Simulation summary

formula & space group & case & theory & result \\
\hline
Cu1 La1 Mg2 S4 & Cmcm & free holes & HSE06 with spin–orbit coupling & Seebeck coefficient α for a doping density of 1e+18/cm³ at 600 K 631 μV/K; Seebeck coefficient α for a doping density of 1e+19/cm³ at 600 K 434 μV/K; Seebeck coefficient α for a doping density of 1e+20/cm³ at 600 K 244 μV/K; Seebeck coefficient α for a doping density of 1e+21/cm³ at 600 K 92 μV/K \\
Cs2 Cu3 F12 Ir1 & R-3m & - & r²SCAN & mean atomic volume 16.1 A^3/atom \\